formula & symmetry & method & result \\
\hline
KFe(NO$_3$)(PO$_4$) & P-1 & r2SCAN+U & total magnetic moment per atom 0.00 μB/atom \\
C3H8NNaO6S & P21/c & r2SCAN+rVV10 & effective mass of electrons 17.00 m₀ \\
YMg$_3$Ag$_2$ & C2/m & DFT (r2SCAN) & Mg–Ag nearest-neighbor distance 2.73 Å; Y–Ag nearest-neighbor distance 3.01 Å \\
TiTa$_2$Mn$_3$ & P4/mmm & DFT (r2SCAN) & mean Ti Bader volume 9.9 Å^3; mean Ta Bader volume 14.6 Å^3; mean Mn Bader volume 14.6 Å^3 \\
Na$_3$Mn$_2$CrTe$_6$ & C2/m & r2SCAN+rVV10 & orbital-resolved DOS at E$_F$ for Mn 3d (eV⁻¹ per Mn atom) 0.28; orbital-resolved DOS at E$_F$ for Cr 3d (eV⁻¹ per Cr atom) 0.18; orbital-resolved DOS at E$_F$ for Te 5s (eV⁻¹ per Te atom) 0.012; orbital-resolved DOS at E$_F$ for Te 5p (eV⁻¹ per Te atom) 0.52 \\
La$_2$ScRh$_3$Sb$_4$ & P-4m2 & DFT (r2SCAN) & Rh–Sb nearest-neighbor distance 2.61 Å; Sc–Sb nearest-neighbor distance 2.81 Å; La–Sb nearest-neighbor distance 3.46 Å \\
C14H12N2O3 & P-1 & r2SCAN with spin–orbit coupling & magnitude of the valence-band spin splitting 0.00 meV; spin-splitting parameter α of the valence band 0.00 eV Å; spin-orbit-induced spin splitting in the conduction band 0.00 meV; conduction-band spin-splitting coefficient α 0.00 eV Å \\
NdSm$_3$S$_6$ & P2$_1$/m & r2SCAN+rVV10 shifted to the HSE06 gap & long-wavelength index of refraction 2.52; high-frequency relative permittivity 6.37; refractive index at a wavelength of 589 nm 2.72; long-wavelength birefringence 0.029; birefringence (λ = 589 nm) 0.040; direct-transition absorption onset at α = 1 × 10⁴ cm⁻¹ 2.39 eV \\
Na$_2$GaCrF$_8$ & Cmmm & r2SCAN+U & E$_{form}$ -3.00 eV per atom \\
InIr$_4$Te$_8$ & F-43m & r2SCAN+rVV10 & density of electronic states at ε$_F$ 0.83 per eV per atom \\
RbKPdS$_2$ & Imm2 & r2SCAN+rVV10 & electron DOS mass m$_{de}$ 3.4 m₀; N$_C$ (300 K) 1.5e+20 cm⁻³; energy separation to the next conduction band 2.58 eV; hole mass 1.6 m₀; hole DOS effective mass 5.8 m₀; effective valence band density of states (300 K) 3.5e+20 cm⁻³ \\
Cs$_2$CrP$_3$O$_{10}$ & P2$_1$/c & r2SCAN+U & average volume per atom 16.8 Å³/atom \\
La$_4$CoPt & C2/c & DFT (r2SCAN) & DOS at E$_F$ with SOC 0.73 per eV per atom; cohesive energy with SOC 4.63 eV per atom \\
Bi$_6$SnSe$_{10}$ & R-3m & hybrid DFT (HSE06) & theoretical smallest valence-to-conduction band separation at the same k-point 0.74 eV; theoretical band gap with SOC 0.09 eV; theoretical min. direct gap (incl. SOC) 0.09 eV \\
InAgRb2Cl6 & #148 & r2SCAN+rVV10 & average net Bader charge per Rb atom 0.89 e; average net Bader charge per Ag atom 0.67 e; average net Bader charge per In atom 1.72 e; average net Bader charge per Cl atom -0.69 e \\
CaYPdCu & Amm2 & DFT (r2SCAN) & colour parameter L* 79; a* coordinate in CIELAB color space 0.00; CIE b* 6; chroma C* 6 \\
CaLa2CoO6 & P21/c & r2SCAN+U & mean local plus induced spin moment per Co atom 1 Bohr magnetons \\
CsRbSnTe$_3$ & P-1 & hybrid DFT (HSE06) & theoretical smallest valence-to-conduction band separation at the same k-point 1.91 eV; theoretical band gap with SOC 1.61 eV; theoretical min. direct gap (incl. SOC) 1.82 eV \\
Ba$_3$SrMg$_4$F$_{16}$ & Cm & r2SCAN shifted to the HSE06 gap & index of refraction for 589 nm light polarized perpendicular to the bc-plane 1.46; refractive index along the c axis at 589 nm 1.48; index of refraction along b at a wavelength of 589 nm 1.48 \\
ScNiGa & C2/m & DFT (r2SCAN) & orbital-resolved DOS at E$_F$ for Sc 3d (eV⁻¹ per Sc atom) 0.70; orbital-resolved DOS at E$_F$ for Ni 3d (eV⁻¹ per Ni atom) 0.47; orbital-resolved DOS at E$_F$ for Ga 4s (eV⁻¹ per Ga atom) 0.045; orbital-resolved DOS at E$_F$ for Ga 4p (eV⁻¹ per Ga atom) 0.45 \\
PrAuSn & P63mc & DFT (r2SCAN) & density of electronic states at ε$_F$ 0.15 per eV per atom \\
C$_{12}$H$_{14}$N$_2$O$_4$S & Pc & r2SCAN+rVV10 & effective mass of electrons 9.50 m₀ \\
Cs$_3$Ba$_2$PaS$_6$ & C2/m & r2SCAN+rVV10 & electron effective mass m$_e$* along the b direction 35 m₀; electron m* at 6° relative to the a axis 42 m₀ \\
RuIrP & F-43m & DFT (r2SCAN) & Ir–P nearest-neighbor distance 2.39 Å; Ru–P nearest-neighbor distance 2.39 Å \\
CaC$_2$O$_2$N$_2$ & R3c & GW (G0W0@r2SCAN) & theoretical band gap 6.46 eV \\
YNiSb & P63mc & DFT (r2SCAN) & Ni–Sb nearest-neighbor distance 2.64 Å; Y–Ni nearest-neighbor distance 2.80 Å \\
CuMn$_4$InSe$_8$ & F-43m & DFT (r2SCAN) & copper 3d occupation number per atom 9.7; Cu 3d-band center vs. E$_F$ (occupied states) -2.36 eV; indium 5s occupation number per atom 1.0; In 5s-band center vs. E$_F$ (occupied states) -7.01 eV; indium 5p occupation number per atom 1.6; manganese 3d occupation number per atom 5.3 \\
SrAg2SnSe3S & P1 & r2SCAN+rVV10 & mean Ag Bader volume 21.7 Å^3; mean Sr Bader volume 20.4 Å^3; mean Sn Bader volume 18.7 Å^3; mean Se Bader volume 31.6 Å^3; mean S Bader volume 28.5 Å^3 \\
Cs$_3$OCl & Pnma & hybrid DFT (HSE06) & theoretical smallest valence-to-conduction band separation at the same k-point 3.09 eV; theoretical band gap with SOC 3.05 eV \\
CaPd3O6 & Cmmm & DFT (r2SCAN) & palladium 4d occupation number per atom 8.1; Pd 4d-band center vs. VBM (occupied states) -3.64 eV; oxygen 2p occupation number per atom 4.9; O 2p-band center vs. VBM (occupied states) -3.79 eV \\
TiRh2Pt & P4/mmm & DFT (r2SCAN) & colour parameter L* 84; a* coordinate in CIELAB color space 3; CIE b* -5; chroma C* 6 \\
HgBaRb2Cl6 & #14 & r2SCAN+rVV10 & E$_{form}$ -2.04 eV per atom \\